Calculated properties

Calculations on a polar o-phase (Pca21) Hf0.5Zr0.5O2 (100) film with 6 layers of metal ions and vacuum on both sides (polar axis c, Hf and Zr in alternate planes, with 1 H2O taken up on each face per 26 Å² cell) with r2SCAN+rVV10 (remark: not checked against measurements) yield an average bond length d_avg of O coordinated to 2 metal atoms at the surface with negative polarization charge of 2.00 Å, a Bader charge averaged over O atoms bound to 2 cations on the face with negative polarization charge of -1.24 e, an average bond length d_avg of O coordinated to 3 metal atoms at the surface with negative polarization charge of 2.14 Å, a Bader charge averaged over O atoms bound to 3 cations on the face with negative polarization charge of -1.35 e, a mean metal–OH distance for OH bonded to 2 metal atoms at the negative polar face of 2.16 Å and an average net Bader charge of 2-fold cation-coordinated OH at the negative polar surface of -0.68 e. Calculations on a free-standing (011) film of 6 cation layers cut from polar orthorhombic (Pca21) ZrO2 (polar axis c, with 1 × (OH⁻ added on the positive face and H⁺ added on the negative face) per 38 Å² cell) with r2SCAN+rVV10 (remark: not checked against measurements) yield an average bond length d_avg of O coordinated to 2 metal atoms at the surface with negative polarization charge of 2.07 Å, a Bader charge averaged over O atoms bound to 2 cations on the face with negative polarization charge of -1.31 e, an average bond length d_avg of O coordinated to 3 metal atoms at the surface with negative polarization charge of 2.13 Å, a Bader charge averaged over O atoms bound to 3 cations on the face with negative polarization charge of -1.32 e, a mean metal–OH distance for OH bonded to 2 metal atoms at the negative polar face of 2.22 Å and an average net Bader charge of 2-fold cation-coordinated OH at the negative polar surface of -0.72 e. With r2SCAN+rVV10, we obtain for a free-standing (010) film of 6 cation layers cut from monoclinic (P21/c) HfO2 (with 1 H2O taken up on each face per 26 Å² cell) (remark: not checked against measurements; sensitive to the arrangement of H) a mean M–(μ_2-O) bond distance on the face with the higher vacuum energy level of 2.01 Å, an average Bader charge of 2-fold cation-coordinated oxygen at the higher-vacuum-level surface of -1.26 e, a mean M–(μ_3-O) bond distance on the face with the higher vacuum energy level of 2.13 Å, an average Bader charge of 3-fold cation-coordinated oxygen at the higher-vacuum-level surface of -1.32 e, an average bond length of OH bonded to 2 cations on the surface with the higher vacuum level of 2.14 Å and a mean q_Bader of OH bound to 2 cations (face with higher E_vac) of -0.67 e.